Calculated properties

| crystal | symmetry | functional | transverse elastic wave velocity in the polycrystal [km s⁻¹] | Debye temperature (elastic) [K] |
|---|---|---|---|---|
| triclinic ordered NaGaSi$_{0.5}$Ge$_{1.5}$O$_6$ | P1, #1 | MACE-MPA-0 (machine-learned potential) | 3.363 | 491.0 |